Computed values

gas-phase reaction Ge(NEt2)2 → Ge(NEt2) + NEt2
functional: a collision-limit estimate on r2SCAN-D4//PBE0-D3(BJ)
remark: not checked against measurements
log10 of the upper limit to the high-pressure-limit rate constant (s⁻¹) at 200 °C: -7.8
log10 of the upper limit to the high-pressure-limit rate constant (s⁻¹) at 300 °C: -2.9
log10 of the upper limit to the high-pressure-limit rate constant (s⁻¹) at 400 °C: 0.5

IGZO (space group P2/m), substitutional Au on the Ga site, Ga and Zn ordered in rows, charge +1, spin 1/2, about Cs symmetry, nucleus: Ga with 5 O at 1.89 to 2.10 Å, 2.1 Å from the atom with the most spin
functional: HSE06
remark: the isotropic part lacks core polarization
⁶⁹Ga A-tensor eigenvalue of least magnitude: -42.2 MHz
⁶⁹Ga A-tensor eigenvalue of intermediate magnitude: -42.6 MHz
largest-magnitude principal value of the ⁶⁹Ga hyperfine tensor: -43.5 MHz

dissociative ionization of gaseous AlCl2(SH) into AlCl(SH) + Cl⁺ + 2 e⁻ by electron impact
functional: ωB97M-V//ωB97X-D3(BJ)
remark: not checked against measurements
thermochemical reaction threshold ΔE(0 K): 18.03 eV

Co ad-cluster of 5 atoms on Ru(0001), most stable structure located, not reacted with the substrate
functional: r2SCAN+rVV10
remark: this method missed its lab check; the program warned about an electronic state
ΔE for detaching one adatom to infinite separation on the surface: 0.66 eV

pristine Cu(111), reaction IMe → C5H7N2* + H* (by C-H scission; IMe = 1,3-dimethylimidazol-2-ylidene), cell footprint 0.88 nm²
functional: rev-vdW-DF2//r2SCAN+rVV10
remark: r2SCAN+rVV10 missed its lab check on barriers
ΔE‡ (from the adsorbed state): 1.17 eV
TS energy relative to separated reactants: -0.31 eV

monolayer MoS2 with 2.9 × 10¹⁴ cm⁻² of adsorbed chlorine, simulation cell with a 1.40 nm² cross-section parallel to the surface
functional: r2SCAN+rVV10
remark: a rebuilt layer, which a real surface needn't reach; this coverage is unstable against its neighbours, or a lower structure was missed
N_broken (back bonds, per cell): 6

reaction RuO2(OH)(g) + e⁻ → RuO2(g) + OH⁻(g)
functional: r2SCAN-D4//ωB97X-D3(BJ)
remark: not checked against measurements
thermochemical reaction threshold ΔE(0 K): 2.16 eV

Sc/Ta co-substituted Pca2₁ Hf0.5Zr0.5O2 (Sc on 6.25% of cation sites, Ta on 6.25% of cation sites), fully relaxed, one Hf14Zr14Sc2Ta2O64 special quasirandom structure (SQS), single-domain, x_1 along the long axis and x_3 along P, with P referenced to fluorite
functional: LDA
remark: not checked against measurements
piezoelectric coefficient d33: -2.8 pm/V
piezoelectric coefficient d31: -1.5 pm/V
piezoelectric coefficient d32: -2.2 pm/V
piezoelectric coefficient d15: -2.1 pm/V
piezoelectric coefficient d24: 8.1 pm/V
d33,f (clamped film, along c): -4.10 pm/V

elementary step *CH3NCH → *CH3NC + *H on the Si/Ti-terminated (131) facet of TiSi2 (C54 structure, a < b < c)
functional: rev-vdW-DF2
d(C–H) at the transition state for the bond being cleaved: 1.67 Å
ν_imag of the transition state (magnitude, slab frozen): 938 cm⁻¹
net charge on the adsorbate at the saddle point (Bader partitioning): -1.42 e
zero-point energy contribution to the forward activation barrier: -0.18 eV

HCl adsorbed on Mo(110) precovered with 8.0 N per nm², 1.12 nm² cell
functional: RPBE//rev-vdW-DF2
remark: the same calculation in rev-vdW-DF2 missed its lab check on clean surfaces; an adsorbed state may be short-lived
ΔE_ads (negative for stable adsorption): 0.07 eV

BF2* dissociation to BF* + F* at the (111) surface of iridium
functional: harmonic transition-state theory on optB88-vdW//rev-vdW-DF2
remark: the same calculation in rev-vdW-DF2 missed its lab check on barriers
log10 k_fwd (s⁻¹) at 200 °C: 1.7
log10 k_fwd (s⁻¹) at 300 °C: 3.5
log10 k_fwd (s⁻¹) at 400 °C: 4.8
log10(k_rev/s⁻¹) at 300 °C, per site at unit coverages: 10.3

α-cristobalite SiO2(101) with 4.9 single silanols per nm², O atom (in C4H15HfN2O3Si; bonded to H and Hf; one of 2 alike) of the adsorbed product of the step Hf-O-H* + SiH(NMe2)3 → Hf-O-SiH(NMe2)2* + HNMe2 (earlier: HfCl4 binds at O-H and loses Cl as HCl, then H2O replaces the grafted group's Cl with OH, releasing HCl (three times)), coverage 0.61 per nm²
functional: HSE06 ΔSCF on r2SCAN+rVV10 geometries
remark: not checked against measurements; the product may have lower forms
oxygen 1s core-electron binding energy shift (ΔCEBE) from O bonded to 2 H in gaseous H2O: -2.34 eV

SiO2 on Si(001) (model 2), Si dangling bond (backed by three Si, a model of the Pb1 centre) near the interface, 1.1 Å into the Si from interface 2, total charge 0, reaction: Si-H → H in one of that atom's back bonds
functional: r2SCAN + harmonic transition-state theory
remark: one path at one site in one model; the bonds that change differ from those named; an end point may not be fully relaxed; more than one step, with one saddle converged; only H's modes are counted; no tunnelling; the same calculation in HSE06 missed its lab check
forward H/D kinetic isotope effect at 125 °C: 1.9
forward H/D kinetic isotope effect at 400 °C: 1.6

HfZrO4 (space group Pc), Ge on Hf's site, an ordered alloy, in its lowest form at each charge
functional: r²SCAN
remark: not checked against measurements
relaxation volume ΔV_rel of the 0 charge state: -1.0 Å3
dE_f/dε for biaxial strain in the (001) plane, tension positive, q = 0: -8 meV/%
dE_f/dε (uniaxial stress ∥ [100], tensile ε > 0, q = 0): -53 meV/%

hafnium (space group P63/mmc), coherent (10-12) twin boundary
functional: PBEsol on r2SCAN geometries
remark: not checked against measurements
planar fault energy: 408 mJ/m²

gaseous Zr(OMe)4⁺, doublet, cation of: tetramethoxozirconium
functional: ωB97X-D3(BJ)
zero point energy (ZPE): 4.474 eV

niobium (space group Im-3m), O at an interstitial site, lowest-energy site, O coordinated by 6 Nb
functional: r²SCAN
smallest ħω of the three localized O modes in a rigid host lattice: 42 meV
second-lowest of the three local vibrational mode energies of O (host atoms fixed): 42 meV
highest of the three localised-mode energies of oxygen (frozen host): 78 meV

half-Heusler MgNiBi
functional: PBEsol
length of lattice vector a: 6.180 Å
observed: a = 6.166 Å (cubic fluorite-like)

an isolated pair of neutral Cl and Ba atoms, lowest electronic state found, the interaction energy over the bare nuclei's repulsion
functional: scalar-relativistic r2SCAN
remark: not checked against measurements
Coulomb screening factor for atoms 0.25 Å apart: 0.178
Coulomb screening factor for atoms 0.3 Å apart: 0.140
Coulomb screening factor for atoms 0.35 Å apart: 0.110
Coulomb screening factor for atoms 0.4 Å apart: 0.0884
Coulomb screening factor for atoms 0.45 Å apart: 0.0724
Coulomb screening factor for atoms 0.5 Å apart: 0.0603

gaseous Se(OMe), name: methoxoselenium
functional: binary-encounter-Bethe (BEB) theory on Hartree-Fock orbitals with an ωB97M-V threshold
remark: not checked against measurements
electron-impact TICS at 10 eV: 0.160 Å²
electron-impact TICS at 12 eV: 0.655 Å²
electron-impact TICS at 15 eV: 1.54 Å²
electron-impact TICS at 20 eV: 3.17 Å²
electron-impact TICS at 30 eV: 5.64 Å²
electron-impact TICS at 50 eV: 7.66 Å²

free-standing ML GaS containing one (OH)_S center
functional: HSE06
equilibrium charge state at midgap: 1 e
highest accessible stable charge state q: 1 e
q_min (stable charge states): -1 e

a-InGaZnO (In:Ga:Zn = 1:1:4), O atom (bonded to 4 Zn; 2.92 Å from the defect) at interstitial H (charge +1; as a hydroxyl; nearest metals Zn at 2.3 Å, Zn at 2.4 Å, Zn at 2.4 Å, Zn at 2.6 Å and Zn at 2.7 Å)
functional: r²SCAN
remark: such values missed their lab check; a learned potential made the glass; includes a lasting rearrangement of the glass
NQCC C_Q for ¹⁷O: 3.15 MHz
asymmetry parameter η of the electric field gradient tensor: 0.46

nitrogen incorporated in place of oxygen in an amorphous oxide of In, Ga and Zn in the atomic ratio 2:2:1, O site originally coordinated by Ga (1.93 Å), two In (2.09 and 2.15 Å) and Zn (2.15 Å)
functional: HSE06
remark: a learned potential made the glass; not checked against measurements, and a related check on crystals missed; the RPA puts such levels lower in energy; one site in one model
transition level ε(+/-) measured down from the CBM: 0.80 eV

a 5-atom W cluster on Rh(111), unreacted with the surface
functional: PBEsol
remark: the same calculation in r2SCAN+rVV10 missed its lab check; rests on an intact structure that is metastable against reacting with the surface
energy of the heaped or upright form less the flat-lying form: 0.96 eV